TASK run on HfSbSe4 (space group C2/m), neutral Sb on the Hf site, 36-atom cell finished: mean density of states in a window of roughly ±0.4 eV centred on E_F = 0.301 states/eV per atom
PBEsol run on LiNaO4Se (100) (space group I-4), 5.3 Å film finished: γ_surf = 0.22 J/m2
PBEsol run on diarsenic pentaselenide (space group Fdd2), Sb substituting for Se (next to 1 As and 1 Se), 1 in 20 finished: average nearest-neighbor distance at the 2-coordinate dopant site = 2.617 Å, per-atom volume change ΔV/V_0 = -3.251 %
PBEsol run on IrN2 (space group P21/c), Er substituting for Ir, 1 in 12 finished: total magnetic moment per cell = 3 μB, max. atomic spin moment m_s = 2.673 μB
PBEsol run on barium calcium silver sulfide Ba2CaAg2S4 (space group C2/m), (010) surface, 8.1 Å film finished: ionization potential = 3.88 eV
rVV10 run on SrCa3S2Cl4 (space group Pm) finished: electron band mass = 0.75 m_0
MACE-MPA-0 (machine-learned potential) run on calcium iron carbide CaFeC (space group P4/nmm) (remark: without LO-TO splitting) finished: highest phonon wavenumber at q = 0 (without LO–TO splitting) = 510 cm⁻¹
PET-OMAD-S (machine-learned potential) run on intermetallic Y5Ir4In (space group P4/mmm) (remark: without LO-TO splitting) finished: highest phonon wavenumber at q = 0 (without LO–TO splitting) = 218 cm⁻¹
r²SCAN run on BaAuO2 (space group C2/m), (110) surface, 14.7 Å film finished: workfunction = 5.37 eV
HSE06+D3 run on AsClSe (space group P21/m), 2D sheet, 1 layer finished: ionization potential = 6.50 eV
r2SCAN+rVV10 run on AlB2-type magnesium diboride, P substituting for B, 1 in 48 finished: mean density of states in a window of roughly ±0.4 eV centred on E_F = 0.205 states/eV per atom
PBEsol run on Zn2SnGeN4 (space group I-4), In substituting for Zn (site 1 of 2), 1 in 8 finished: substitution energy E_sub = 1.27 eV
HSE06 run on wurtzite-stannite Ag2HgSe4Sn, Sb substituting for Ag, 1 in 8 (remark: doubtful: it includes the strain energy of another functional's geometry) finished: substitution energy E_sub = 1.64 eV
PBEsol+D3 run on lutetium indium iodide LuInI6 (space group C2), 2D sheet, 1 layer finished: CBM depth below vacuum = 4.59 eV
optPBE-vdW run on Bi2O9Si3 (space group P63/m) finished: formation energy from the elements = -2.43 eV per atom
PBEsol run on EuFeO3 (space group Pnma), (100) surface, 5.3 Å film (remark: not the ground state) finished: γ_surf = 0.97 J/m2
PBEsol run on MgHfZn11 (space group P-1), Al substituting for Zn (next to 10 Zn), 1 in 22 finished: mean density of states in a window of roughly ±0.4 eV centred on E_F = 0.231 states/eV per atom
r²SCAN run on AgBGeO4 (space group I-4), Zn substituting for B, 1 in 4 finished: total magnetic moment per cell = 1 μB, max. atomic spin moment m_s = 0.138 μB
r²SCAN run on silver tetracyanoborate (space group P-43m), F substituting for C, 1 in 12 (remark: doubtful) finished: max. atomic spin moment m_s = 0.912 μB
SG4 run on In3GaTeSe2S (space group P2/m) (remark: doubtful: it includes the strain energy of another functional's geometry) finished: formation energy from the elements = -0.38 eV per atom
PBEsol run on Hf3GaC2 (space group P63/mmc), neutral Ga-on-C antisite, 36-atom cell finished: mean density of states in a window of roughly ±0.4 eV centred on E_F = 0.310 states/eV per atom
HLE17 run on intermetallic Ti3Cu2Al4 (110) (space group C2/m), 11.2 Å film finished: mean density of states in a window of roughly ±0.2 eV centred on E_F = 0.791 states/eV per atom
HSE06+D3 run on S2Sb3ScSe4 (space group Pm) finished: calculated E_gap = 1.07 eV
HSE06 run on palladium tin phosphide Pd2SnP (space group Pnma), As substituting for P, 1 in 8 finished: mean density of states in a window of roughly ±0.4 eV centred on E_F = 0.230 states/eV per atom